Simulation summary

Within DFT (PBEsol), Ga6N2P2SbAs (space group P1) is found to have a bulk modulus K of 91 GPa.
Within PET-MAD-S 1.6 (machine-learned potential), Cd3GeN (space group Pm-3m) is found to have a bulk modulus K of 83 GPa.
Ta3Ge2Si4 (space group C222) was studied in SevenNet-l3i5 (machine-learned potential), where its bulk modulus K equals 158 GPa.
Within rev-vdW-DF2, PSCl (space group P3m1) is found to have a bulk modulus K of 34 GPa.
GaAl2P2Sb (space group Imm2) was studied in PET-OMAD-S (machine-learned potential), where its bulk modulus K equals 70 GPa.
TiTaCoAl5 (space group P4/mmm) was studied in HSE06 hybrid DFT (remark: not the ground state), where its bulk modulus K equals 125 GPa.
Within DFT (PBEsol), Pb2Ge3 (space group R-3m) is found to have a bulk modulus K of 43 GPa.
Nb4VCr (space group Amm2) was studied in DFT (PBEsol), where its bulk modulus K equals 191 GPa.
Be2CdZn2Se5 (space group R3m) was studied in SevenNet-l3i5 (machine-learned potential), where its bulk modulus K equals 57 GPa.
Within PET-OMAD-S (machine-learned potential), Ta3NbAu6 (space group Amm2) is found to have a bulk modulus K of 182 GPa.
CaCuGa6 (space group P4/mmm) was studied in DFT (PBEsol), where its bulk modulus K equals 70 GPa.
CdZnPb2Bi4 (space group I-4) was studied in PET-OMAD-S (machine-learned potential), where its bulk modulus K equals 35 GPa.
Ta3NbMo3Pt (space group Pmmm) was studied in MACE-MPA-0 (machine-learned potential), where its bulk modulus K equals 258 GPa.
Cd2Zn2S3Se (space group Amm2) was studied in PET-MAD-S 1.6 (machine-learned potential), where its bulk modulus K equals 63 GPa.
IrPTe (space group Pmn21) was studied in PET-OMat-S+D3(BJ) (machine-learned potential), where its bulk modulus K equals 162 GPa.
InGa3Al4As8 (space group R3m) was studied in r2SCAN meta-GGA, where its bulk modulus K equals 72 GPa.